When the reaction N-H* + Ru(EtCp)2 → N-Ru(EtCp)* + EtCpH (Ru(EtCp)2 = bis(ethylcyclopentadienyl)ruthenium) on amorphous Si3N4 with 4.3 NH2 and 4.3 NH per nm² (1.16 nm² cell, gas at 10 Pa) is calculated with transition-state theory on ωB97M-V//r²SCAN+rVV10 (remark: r2SCAN+rVV10 missed its lab check on sticking probabilities; a higher saddle may lie on the way; a lower path may exist; crowded by its periodic images; its edge-sharing tetrahedra may be unusually reactive; one patch of a glass that a learned potential made; the slab has a lower form), the Arrhenius activation energy of the reaction from the adsorbed state at 250 °C is 2.89 eV and the log k (base 10, k in s⁻¹) for the surface reaction from the adsorbed state at 250 °C is -15.6.
When gaseous LaOF (name: fluorooxolanthanum) is calculated with ωB97M-V//ωB97X-D3(BJ), the cation relaxation energy (E_relaxed − E_neutral geometry) is -0.36 eV.